PBEsol on HSE06 geometries predicts that Mg on Ti's site next to a vacancy of O in tetragonal SrTiO3 (I4/mcm) (charge +1, spin 1/2, on the O site with 4 Sr and 2 Ti at a mean 2.49 Å, about C1 symmetry, nucleus: O with 2 Ti at 1.90 to 2.05 Å and 2 Sr at 2.62 to 2.68 Å, 2.85 Å from the atom with the most spin) (remark: this charge is never the stable one; some of the distortion may be the host's own) has a Fermi contact hyperfine coupling a_iso of ¹⁷O of -3.34 MHz, an anisotropic part b of the ¹⁷O hyperfine interaction (A∥ = a_iso + 2b) of -7.46 MHz, a quadrupolar coupling constant χ of oxygen-17 of -1.14 MHz and a spin density integrated over the atom's Voronoi cell of 0.048 electrons.
PBEsol on HSE06 geometries predicts that an Ir-on-Hf substitution (Ir(Hf)) in monoclinic HfO2 (charge +2, spin 3/2, about C1 symmetry, nucleus: O with 1 Ir at 1.95 Å and 3 Hf at 2.28 to 2.57 Å, 1.95 Å from the atom with the most spin) (remark: the ground state is unsure) has a Fermi contact hyperfine coupling a_iso of ¹⁷O of -3.35 MHz, an anisotropic part b of the ¹⁷O hyperfine interaction (A∥ = a_iso + 2b) of 6.03 MHz, a quadrupolar coupling constant χ of oxygen-17 of -4.02 MHz and a spin density integrated over the atom's Voronoi cell of 0.232 electrons.
r²SCAN on HSE06 geometries gives N on O's site next to Si on Hf's site in HfZrO4 (Pc) (polar orthorhombic phase, Hf and Zr in alternate (001) planes, charge +2, spin 1/2, on the O site with 2 Hf and 2 Zr at a mean 2.19 Å, about C1 symmetry, nucleus: O with 1 Hf at 2.05 Å and 2 Zr at 2.05 to 2.13 Å, 2.87 Å from the atom with the most spin) (remark: in a test radical the isotropic part was over 25% off the all-electron value) a Fermi contact hyperfine coupling a_iso of ¹⁷O of -3.56 MHz and an anisotropic part b of the ¹⁷O hyperfine interaction (A∥ = a_iso + 2b) of -1.34 MHz.
HSE predicts that the complex formed by a N-on-O substitution and a Ga-on-Mg substitution (N(O)–Ga(Mg)) in cubic MgO (Fm-3m, cubic) (charge +1, spin 1/2, about C2v symmetry, nucleus: O with 6 Mg at 2.08 to 2.12 Å, 3.01 Å from the atom with the most spin, mean of 2 alike) has a Fermi contact hyperfine coupling a_iso of ¹⁷O of 1.44 MHz, an anisotropic part b of the ¹⁷O hyperfine interaction (A∥ = a_iso + 2b) of -0.12 MHz, a quadrupolar coupling constant χ of oxygen-17 of 0.35 MHz, a quadrupole asymmetry parameter of 0.16, a spin density integrated over the atom's Voronoi cell of -0.002 electrons and a site-projected net spin of p character (PAW sphere) of -0.001 electrons.
r²SCAN on HSE06 geometries gives the complex formed by interstitial Li and a Li-on-Ga substitution (Li(i)–Li(Ga)) in monoclinic Ga2O3 (charge 0, spin 1/2, on the Ga site with 4 O at a mean 1.84 Å, about C1 symmetry, nucleus: O with 2 Ga at 1.88 to 2.00 Å and 1 Li at 1.90 Å, with the most spin) (remark: a lower, rearranged state exists; in a test radical the isotropic part was over 25% off the all-electron value) a Fermi contact hyperfine coupling a_iso of ¹⁷O of -105 MHz and an anisotropic part b of the ¹⁷O hyperfine interaction (A∥ = a_iso + 2b) of -111 MHz.
DD-PBE0 on HSE06 geometries predicts that the complex formed by a vacancy on the O sublattice and a Ti-on-Hf substitution (V(O)–Ti(Hf)) in zircon-type HfSiO4 (charge -1, spin 1/2, about Cs symmetry, nucleus: O with 1 Si at 1.68 Å and 2 Hf at 2.13 to 2.21 Å, 4.47 Å from the atom with the most spin) has a Fermi contact hyperfine coupling a_iso of ¹⁷O of 2.64 MHz, an anisotropic part b of the ¹⁷O hyperfine interaction (A∥ = a_iso + 2b) of 0.35 MHz, a quadrupolar coupling constant χ of oxygen-17 of -2.57 MHz and a spin density integrated over the atom's Voronoi cell of -0.003 electrons.
DD-PBE0 on HSE06 geometries gives Ga on Sn's site next to Ga on Sn's site in rutile SnO2 (P42/mnm) (charge -1, spin 1/2, about Cs symmetry, nucleus: O with 2 Ga at 2.17 Å and 1 Sn at 2.18 Å, with the most spin) a Fermi contact hyperfine coupling a_iso of ¹⁷O of -51.4 MHz, an anisotropic part b of the ¹⁷O hyperfine interaction (A∥ = a_iso + 2b) of -134 MHz, a quadrupolar coupling constant χ of oxygen-17 of -13.8 MHz and a spin density integrated over the atom's Voronoi cell of 0.926 electrons.
HSE predicts that the complex formed by an Y-on-Zr substitution and a Hf-on-Zr substitution (Y(Zr)–Hf(Zr)) in m-ZrO2 (charge +1, spin 1, about C1 symmetry, nucleus: O with 3 Zr at 2.07 to 2.17 Å, 2.67 Å from the atom with the most spin) has a Fermi contact hyperfine coupling a_iso of ¹⁷O of -4.82 MHz, an anisotropic part b of the ¹⁷O hyperfine interaction (A∥ = a_iso + 2b) of -5.08 MHz, a quadrupolar coupling constant χ of oxygen-17 of 0.84 MHz, a quadrupole asymmetry parameter of 0.88, a spin density integrated over the atom's Voronoi cell of 0.058 electrons and a local s-channel spin population (PAW-sphere projection) of 0.002 electrons.